Task: estimate the HISS result for a Si dangling bond (backed by two Ge and one Si) with added CH3 near the interface of HfO2/SiO2 on Si0.75Ge0.25(001) strained to Si (Si$_{0.75}$Ge$_{0.25}$ side of interface 4, the lower (001) face of Si$_{0.75}$Ge$_{0.25}$ against SiO$_2$, 0.6 Å in) (remark: one site in one model; shallow levels aren't counted; a lower structure may be missing).
Answer: charge state with the lowest formation energy at every Fermi level in the Si$_{0.75}$Ge$_{0.25}$ gap 0.00 e

Q: What does r2SCAN meta-GGA give for near-interface V_O, SiO$_2$ on Si-strained Si$_{0.75}$Ge$_{0.25}$(110) (a-SiO$_2$ side, 5.5 Å from interface 2, site with 2 Si nearest neighbors) (remark: one site in one model; shallow levels aren't counted)?
A: The charge state with the lowest formation energy at every Fermi level in the Si$_{0.75}$Ge$_{0.25}$ gap is 0.00 e.